Calculated properties

hydroxylated α-cristobalite SiO2(101) with 4.9 single silanols per nm², reaction O-Ta(NMe2)4* + OH → O-Ta(NMe2)3(OH)* + NMe2 (ligand's substitution by a radical; following O-H* + Ta(NMe2)5 → O-Ta(NMe2)4* + HNMe2; the grafted Ta is bonded to one O of the surface), 1.63 nm² simulation cell by r²SCAN+rVV10 (remark: an electron probably moves on adsorption; the saddle may be that of another motion; the surface has already gained unpaired spins) => ΔE_ZPE of the intrinsic activation barrier (adsorbed state → TS) -0.07 eV
β-ZrF4 (-111) surface, ligand transfer F* + BBr3 → Br* + BFBr2, which hands Br to a top Zr atom (originally bonded to 6 F), in-plane supercell area: 1.80 nm2 by r²SCAN+rVV10 => change in zero-point energy from the adsorbed state to the transition state -0.01 eV, zero-point contribution to the energy of the transition state above the separated reactants 0.00 eV, change in zero-point energy on adsorption, before reaction 0.01 eV, ZPVE correction to ΔE_rxn (separated products relative to separated reactants) 0.02 eV
Ge(110) surface with each topmost Ge atom bonded to one H atom, etch step (*Ge)(*GeH)2Ge(OH) + HF(g) → (*Ge)(*GeH)GeF(OH) + *GeH2 (HF breaking the Ge-Ge chain bond), lateral cell size: 1.36 nm² by r²SCAN+rVV10 => vibrational zero-point correction to ΔE‡ with respect to the pre-reaction adsorption complex -0.15 eV, zero-point energy difference, transition state minus isolated reactants -0.07 eV, vibrational zero-point correction to ΔE_ads of the unreacted molecule 0.08 eV, zero-point energy correction to the reaction energy relative to the separated reactants 0.02 eV
m-WO3(001), clean surface, etch step *OH + *OH → *O + H2O(g) (H2O forming from OH and a neighbouring OH; once the site has reacted with 2 HBr), in-plane supercell area: 1.08 nm2 by r²SCAN+rVV10 (remark: the initial surface may have a lower form) => ΔZPE of the barrier -0.08 eV, zero-point contribution to ΔE_rxn to the separated products -0.08 eV
(0001) surface of β-Si3N4 covered with OH (6.0 nm⁻²) and NH (6.0 nm⁻²), reaction O-H* + AlMe3 → O-AlMe2* + CH4 (first ligand exchange), computational cell spanning 1.50 nm^2 by r²SCAN+rVV10 => ΔZPE‡ relative to the adsorbed pre-reaction complex -0.08 eV, zero-point correction to ETS − E(separated reactants) -0.03 eV, ΔZPE_ads (pre-reaction state) 0.05 eV, ZPE contribution to ΔE_rxn (separated products relative to separated reactants) 0.02 eV
otherwise clean Si(111)-2x2 adatom structure, reaction F* + H* → HF(g) (recombinative desorption) at an adatom and the nearest rest atom (Ge-F and Ge-H), 1.54 nm² simulation cell by r²SCAN+rVV10 => ZPE correction to the barrier -0.10 eV, ZPE(separated products) − ZPE(initial state) -0.02 eV
hydrogen-terminated Si(110) surface with one H atom bonded to each topmost Si, reaction Si-H* + Si2Cl6 → Si-Si(SiCl3)Cl2* + HCl (ligand exchange on a hydrogen-ended surface; SiCl3 = trichlorosilyl), computational cell spanning 1.25 nm^2 by r²SCAN+rVV10 => ΔZPE‡ relative to the adsorbed pre-reaction complex -0.09 eV, zero-point correction to ETS − E(separated reactants) -0.08 eV, ΔZPE_ads (pre-reaction state) 0.01 eV, ZPE contribution to ΔE_rxn (separated products relative to separated reactants) -0.05 eV
α-Al2O3(0001) hydroxylated to 15.3 bridging OH/nm², reaction O-H* + (O)2SiH2* → (O)3SiH* + H2 (later ligand exchange; following O-H* + SiH2Cl2 → O-SiH2Cl* + HCl and then O-H* + O-SiH2Cl* → (O)2SiH2* + HCl; the grafted Si is bonded to two O of the surface), computational cell spanning 1.37 nm^2 by r²SCAN+rVV10 => zero-point energy correction to the activation energy -0.13 eV, zero-point vibrational energy correction to the reaction energy with the products separated -0.25 eV
a-HfO2 surface with an areal OH density of 6.7 × 10¹⁴ cm⁻², reaction O-H* + InMe3 → O-InMe2* + CH4 (first ligand exchange), computational cell spanning 1.19 nm^2 by r²SCAN+rVV10 (remark: one patch of a glass that a learned potential made) => ΔZPE‡ relative to the adsorbed pre-reaction complex -0.11 eV, zero-point correction to ETS − E(separated reactants) -0.07 eV, ΔZPE_ads (pre-reaction state) 0.04 eV, ZPE contribution to ΔE_rxn (separated products relative to separated reactants) 0.02 eV